First-principles data

rhombohedral AlGa2InAs4 [R3m], constrained to the InGa2AlP4 lattice by HISS => calculated smallest direct gap 2.034 eV
monoclinic BiPbF5 [C2/c] by LC-ωPBE => calculated smallest direct gap 9.614 eV
rhombohedral Cu2MgTe2 [R-3m] by HSE => calculated smallest direct gap 1.545 eV
tetragonal Al2GaAs3 [I-4m2], (110)-plane biaxial strain: +2.4% by PBEsol+D3 => calculated smallest direct gap 1.093 eV
8H-ZnS [P63mc], -0.8% biaxial strain in the (11-20) plane by HSE => calculated smallest direct gap 3.438 eV; vs experimental value: unstrained ZnS (8H, P63mc): band gap = 3.83 eV
tetragonal TaScO4 [I-4m2], uniaxial strain ∥ [001]: -1.5% by DFT-LDA => calculated smallest direct gap 2.989 eV
tetragonal MgAs2 [I4122], [110]–[001] shear strain: +5.4% by mTASK => calculated smallest direct gap 2.029 eV
SrZnAsI [R-3m] by vdW-DF3-opt1 => calculated smallest direct gap 0.292 eV
hexagonal CaSrNI [P63mc] by r2SCANh => calculated smallest direct gap 3.236 eV
orthorhombic GaInSc2N4 [Amm2], uniaxial strain ∥ [100]: -3.6% by AK13 => calculated smallest direct gap 2.686 eV
tetragonal InScY2N4 [I4/mmm], external pressure of 6 GPa by HSE => calculated smallest direct gap 1.804 eV
monoclinic Y2Ba2O5 [C2/m], -4.5% axial strain along [100] at fixed cross-section by DFT-LDA => calculated smallest direct gap 2.772 eV
KCdAs [P4/nmm] by HSE => calculated smallest direct gap 0.895 eV
monoclinic YLaRbKTe4 [P2/m], (001)-plane biaxial strain: +0.8% by DD-RSH-CAM => calculated smallest direct gap 2.574 eV
cubic CaO2 [Pa-3] by DD-r2SCANH => calculated smallest direct gap 7.354 eV
tetragonal LaSrS2F [P4/nmm] by HISS+SOC => calculated smallest direct gap 1.380 eV, hole mass (harmonic mean over directions) 1.338 m_e